Simulation summary

crystal	space group	functional	result
Hf2NiRu	P4/mmm	DFT (r2SCAN)	mean Bader basin volume (Hf) 13.5 Å³; mean Bader basin volume (Ni) 17.4 Å³; mean Bader basin volume (Ru) 21.1 Å³
SrS3	P-421m, #113	DFT (r2SCAN)	mean Bader basin volume (Sr) 18.5 Å³; mean Bader basin volume (S) 23.9 Å³
Bi2EuO4I	P4/mmm, #123	DFT (r2SCAN)	mean Bader basin volume (Eu) 14.7 Å³; mean Bader basin volume (Bi) 20.6 Å³; mean Bader basin volume (O) 13.7 Å³; mean Bader basin volume (I) 40.5 Å³
Ti3V2P3	P63/mcm	DFT (r2SCAN)	mean Bader basin volume (Ti) 10.9 Å³; mean Bader basin volume (V) 9.9 Å³; mean Bader basin volume (P) 18.6 Å³
FeZr3B7	Cmcm, #63	DFT (r2SCAN)	mean Bader basin volume (Zr) 12.3 Å³; mean Bader basin volume (Fe) 9.3 Å³; mean Bader basin volume (B) 9.1 Å³
Ni3CoMo	Cm, #8	DFT (r2SCAN)	mean Bader basin volume (Mo) 13.0 Å³; mean Bader basin volume (Co) 10.9 Å³; mean Bader basin volume (Ni) 11.1 Å³
PuAuKSe3	Cmcm, #63	r²SCAN+rVV10	mean Bader basin volume (K) 21.0 Å³; mean Bader basin volume (Au) 23.8 Å³; mean Bader basin volume (Pu) 19.6 Å³; mean Bader basin volume (Se) 31.9 Å³
CoAs2Te2O10	P-1, #2	r²SCAN+U	mean Bader basin volume (Co) 9.2 Å³; mean Bader basin volume (As) 6.0 Å³; mean Bader basin volume (Te) 14.7 Å³; mean Bader basin volume (O) 11.8 Å³
AlBaGe	P-6m2, #187	DFT (r2SCAN)	mean Bader basin volume (Ba) 29.6 Å³; mean Bader basin volume (Al) 17.0 Å³; mean Bader basin volume (Ge) 38.7 Å³
ThY3Li4S8	R-3m, #166	DFT (r2SCAN)	mean Bader basin volume (Li) 3.9 Å³; mean Bader basin volume (Y) 14.5 Å³; mean Bader basin volume (Th) 20.7 Å³; mean Bader basin volume (S) 31.3 Å³
MoTl3F6	R-3m, #166	r²SCAN+U	mean Bader basin volume (Tl) 27.8 Å³; mean Bader basin volume (Mo) 12.8 Å³; mean Bader basin volume (F) 15.2 Å³
Ni3Ta2Si	R-3m, #166	DFT (r2SCAN)	mean Bader basin volume (Ta) 14.2 Å³; mean Bader basin volume (Ni) 12.0 Å³; mean Bader basin volume (Si) 12.7 Å³
TlRb2TeS	P21/m, #11	r²SCAN+rVV10	mean Bader basin volume (Rb) 29.1 Å³; mean Bader basin volume (Tl) 30.0 Å³; mean Bader basin volume (Te) 51.3 Å³; mean Bader basin volume (S) 39.6 Å³
Sr4SeS3	P4/mmm	r²SCAN+rVV10	mean Bader basin volume (Sr) 19.0 Å³; mean Bader basin volume (Se) 39.0 Å³; mean Bader basin volume (S) 36.4 Å³
half-Heusler HfPdSn	F-43m	DFT (r2SCAN)	mean Bader basin volume (Hf) 15.4 Å³; mean Bader basin volume (Pd) 23.1 Å³; mean Bader basin volume (Sn) 24.6 Å³
Ti4ScSe8	C2, #5	DFT (r2SCAN)	mean Bader basin volume (Sc) 10.8 Å³; mean Bader basin volume (Ti) 10.1 Å³; mean Bader basin volume (Se) 29.7 Å³